- monoclinic GaAlO3 (space group C2/m): DFT (LDA) minimum nearest-neighbour distance 1.820 Å
- VTiSi₄ (space group P2/c): DFT (PBE) minimum nearest-neighbour distance 2.470 Å
- PdCo₆ (space group C2/m): DFT (PBEsol) minimum nearest-neighbour distance 2.395 Å
- GaInAs₂ (space group Cm): DFT (PBE) minimum nearest-neighbour distance 2.494 Å
- Ti₆C₅N (space group C2/m): DFT (LDA) minimum nearest-neighbour distance 2.117 Å
- Ag2CuSn (space group P21/m): DFT (PBEsol) minimum nearest-neighbour distance 2.696 Å
- GeSi₃C₃Sn (space group Cm): DFT (PBEsol) minimum nearest-neighbour distance 1.913 Å
- NbScY₂O₇ (space group Cm): DFT (PBE) minimum nearest-neighbour distance 1.826 Å
- hafnium titanate (space group C2/m): DFT (PBE) minimum nearest-neighbour distance 1.886 Å
- Au5Ag (space group C2/m): DFT (PBE) minimum nearest-neighbour distance 2.919 Å
- MoVGe₄ (space group P2₁/m): DFT (PBEsol) minimum nearest-neighbour distance 2.504 Å
- Ca₂Ge₂Se₃Te₃ (space group Cm): DFT (PBEsol) minimum nearest-neighbour distance 2.469 Å
- theta-aluminum oxide: DFT (PBE) minimum nearest-neighbour distance 1.771 Å
- NbTiGeSi₃ (space group C2): DFT (PBEsol) minimum nearest-neighbour distance 2.542 Å
- MoHfAs₄ (space group Cm): DFT (PBEsol) minimum nearest-neighbour distance 2.460 Å
- Al₆As₅P (space group Cm): DFT (PBE) minimum nearest-neighbour distance 2.402 Å